Calculated properties

* Ac2Ga2S (R-3m, No. 166): r²SCAN+rVV10 EFG tensor eigenvalue Vzz for Ac 6.02 ×10²¹ V/m², quadrupole asymmetry parameter for actinium 0.00, EFG tensor eigenvalue Vzz for Ga -1.82 ×10²¹ V/m², quadrupole asymmetry parameter for gallium 0.00, magnitude of CQ(Ga) 7.53 MHz, highest ν_NQR(Ga) 3.76 MHz
* ZrP5 (P21/m, No. 11): r²SCAN number of 4d electrons per zirconium atom in filled states 3.0, Zr 4d-band center vs. EF (occupied states) -3.00 eV, number of 3p electrons per phosphorus atom in filled states 3.4, P 3p-band center vs. EF (occupied states) -4.83 eV